Computed values

Q: What does r2SCAN meta-GGA give for HfWC [P3m1]?
A: The C13 is 137.3 GPa, the C33 is 493.5 GPa, the C44 is 124.8 GPa, the Drude ħω_p (rms average over x, y and z) is 1.501 eV, the basal-plane Drude plasma energy ħω_p is 1.491 eV and the intraband plasma energy for polarisation parallel to the c axis is 1.522 eV.

Task: estimate the DFT (PBEsol) result for wurtzite AlN [P63mc].
Answer: Voigt–Reuss–Hill shear modulus 119.3 GPa, Hill-averaged Young's modulus 299.0 GPa, C11 379.9 GPa, C12 137.2 GPa and C13 107.2 GPa
As measured, AlN (P63mc) has a shear modulus of 126 GPa (ceramic, hot-pressed), a Young's modulus of 310 GPa (hexagonal), a C11 of 410 GPa, a C12 of 149 GPa (wurtzite, 298 K) and a C13 of 100 GPa (wurtzite, 300 K).

Task: estimate the r2SCAN meta-GGA result for rhombohedral KNbO3 [R3m] (+1% uniaxial strain along [0001], other dimensions held).
Answer: theoretical direct band gap 3.550 eV

Q: What does PET-OMat-S (machine-learned potential) give for NaN3 [R-3m] (started as R-3m)?
A: The Voigt–Reuss–Hill shear modulus is 7.99 GPa, the Hill-averaged Young's modulus is 21.61 GPa, the C11 is 33.67 GPa, the C12 is 8.15 GPa, the C13 is 19.22 GPa and the C33 is 90.73 GPa.

Task: estimate the DFT (PBEsol) result for Ta2WN3 [P-6].
Answer: (ρλ)_ab 11.59 10⁻¹⁶ Ω m², ρλ product along [001] 15.85 10⁻¹⁶ Ω m², ν_VRH 0.314, longitudinal sound velocity v_l (polycrystalline) 5.964 km/s, transverse wave speed c_T in a polycrystalline solid 3.105 km/s and Debye characteristic temperature from elastic data 464.7 K

Q: What does DFT (PBEsol) give for Heusler ScCu2Al?
A: The C44 is 72.31 GPa, the ν_VRH is 0.304, the longitudinal sound velocity v_l (polycrystalline) is 5.745 km/s, the transverse wave speed c_T in a polycrystalline solid is 3.046 km/s and the Debye characteristic temperature from elastic data is 416.4 K.

Task: estimate the DFT-LDA result for Mg6SbAs3 [Cm].
Answer: harmonic mean of the directional hole effective masses 0.160 mₑ and ΔE_mix vs. P-3m1 Mg3Sb2 and P-3m1 Mg3As2 15.19 meV/atom

Q: What does r2SCAN meta-GGA give for LuH2 [Fm-3m] (at the lattice parameters of LaH2) (remark: doubtful)?
A: The electron-phonon mass enhancement parameter λ is 1.975 and the mean free path l_e of conduction electrons at 300 K is 1.158 nm.